Q: What does r2SCAN meta-GGA give for a (001) slab of TiTa₂O₆ in P4₂/mnm, #136 (top layer a half layer of TiO₂, then TaO₂)?
A: The electron work function is 3.8 eV.

Task: estimate the r2SCAN+U result for the (010) surface of La2MnGaO6 in P21/c (ending in 2 O over La).
Answer: surface energy σ 1.2 J m-2

Task: estimate the r2SCAN with HSE06 band edges result for a potassium interstitial (Kᵢ) in monoclinic HfO₂ (remark: further charges may be stable).
Answer: emission linewidth at 300 K for hole capture by the 0 charge state 0.52 eV

Q: What does r2SCAN meta-GGA give for a (0001) slab of LaTiSbO₆ in P3̄1c, #163 (top layer a half layer of La, then 3 O, from the bulk band edges)?
A: The electron affinity χ is 1.5 eV.

Task: estimate the r2SCAN with HSE06 band edges result for a lanthanum antisite on the barium site (La_{Ba}) in BaLa₂ZnO₅ in I4/mcm, #140 (at the defect's most favorable μ limit) (remark: further charges may be stable).
Answer: defect formation energy of the +1 charge state for E_F at the valence band edge -2.04 eV and defect formation energy of the -1 charge state for E_F at the valence band edge 7.19 eV

Task: estimate the r2SCAN meta-GGA result for Bi₂Ge₃O₉ in P6₃/m, #176.
Answer: Ge–O nearest-neighbor distance 1.73 Å and Bi–O nearest-neighbor distance 2.15 Å

Q: What does r2SCAN with HSE06 band edges give for an erbium atom occupying a strontium lattice site (Er_{Sr}) in Sr₂MgH₆ in P3̄m1, #164 (remark: further charges may be stable; 4f levels left out)?
A: The (+/0) level relative to the valence band maximum is 3.06 eV and the (+/0) level's depth below the conduction band minimum is 0.66 eV.

Task: estimate the r2SCAN with HSE06 band edges result for the scandium self-interstitial (Scᵢ) in Sc₂S₃ in C2/m, #12 (at the defect's most favorable μ limit).
Answer: defect formation energy of the +3 charge state for E_F at the valence band edge -4.84 eV, defect formation energy of the +2 charge state for E_F at the valence band edge -3.06 eV, defect formation energy of the +1 charge state for E_F at the valence band edge -1.21 eV and defect formation energy of the 0 charge state for E_F at the valence band edge 0.69 eV